Computed values

Compound; System; Method; Remark; Result
SiOCH, modeled as methylated amorphous SiO₂ with 2.8 Si-CH₃ and 1.4 OH per nm²; "reaction iPrOH → OiPr* + H* (by O-H scission, opening one of the surface's Si-O bonds; iPrOH = isopropanol), 1.45 nm² supercell"; r²SCAN+rVV10; "this method missed its lab check on barriers; one patch of a glass that a learned potential made; the slab may have a lower form"; "activation barrier relative to the adsorbed state 1.47 eV; energy of the transition state with respect to the separated reactants 0.63 eV"
Si(111) surface with each topmost Si atom bonded to one H atom; etch step (*Si)3SiCl + H2O(g) → (*Si)2SiCl(OH) + *SiH (H2O breaking the Si-Si back bond), 1.15 nm² surface cell; HSE06-D3(BJ)//r²SCAN+rVV10 with a ωB97M-V cluster correction; r2SCAN+rVV10 missed its lab check on barriers; "E_a (from the adsorbed state) 2.16 eV; energy of the transition state with respect to the infinitely separated reactants 2.01 eV; ΔE‡_rev 1.98 eV"
chlorine-passivated silicon (001) 2×1 surface with one buried Ge atom just under the reaction site; reaction SiCl2(g) + Cl* → SiCl3* (insertion in a surface bond) at a surface Si atom, 2.36 nm² surface cell; ωB97M-V//r²SCAN+rVV10; not checked against measurements; "E_a from the adsorbed state 0.52 eV; E_TS − E(separated reactants) 0.21 eV; backward reaction barrier 1.71 eV; overall energy barrier (largest rise from any state to a later one) 0.52 eV"
non-crystalline Si₃N₄ with areal densities of 4.3 fluorine atoms/nm² and 4.3 NH groups/nm²; "etch step (*N)2SiF2 + HF(g) + H2O(g) → (*N)SiF3 + *NH + H2O(g) (HF breaking the Si-N back bond, with H2O as the proton's relay; once the site has reacted with 1 HF), cleavage of the 1.72 Å bond of the Si initially coordinated by F at 1.58 and 1.58 Å and N at 1.72 and 1.74 Å, cell area 1.16 nm²"; r²SCAN+rVV10; "this method missed its lab check on barriers; its edge-sharing tetrahedra may be unusually reactive; one patch of a glass that a learned potential made; one site of one small amorphous model; the saddle covers only part of the step; the surface is metastable, as it has a lower form"; "E_a (from the adsorbed state) 1.15 eV; energy of the transition state with respect to the infinitely separated reactants -0.06 eV; transition-state energy relative to the adsorbed products 1.54 eV"
aminated monoclinic HfO2(001), with 3.8 bridging NH2 and 3.8 bridging OH per nm²; reaction SiMe3(NMe2) → SiMe3* + NMe2* (SiMe3(NMe2) = (dimethylamino)trimethylsilane), 1.06 nm² cell; ωB97M-V//r²SCAN+rVV10; "r2SCAN+rVV10 missed its lab check on barriers; the slab has a lower form"; "activation barrier relative to the adsorbed state 0.89 eV; energy of the transition state with respect to the separated reactants 0.12 eV"